DFT results

unsupported (111) nanosheet of 5 cation layers taken from the cubic P-43m polymorph of ZrO2, at -6% biaxial strain, bare, held to its symmetry; r2SCAN+rVV10 (remark: not checked against measurements; keeps its phase only while its symmetry is held; the k-mesh can miss a band edge); electron affinity (from the bulk band edge, polarization's positive face) 3.11 eV; electron affinity (from the bulk band edge, polarization's negative face) 3.29 eV
a free-standing (111) film of 3 cation layers cut from cubic P-43m HfO2, bare, held to its symmetry; one-shot HSE06 on r2SCAN+rVV10 orbitals and geometries (remark: not checked against measurements; keeps its phase only while its symmetry is held; the k-mesh can miss a band edge); electron affinity (from the bulk band edge, face with the higher vacuum level) 2.34 eV; electron affinity (from the bulk band edge, face with the lower vacuum level) 2.31 eV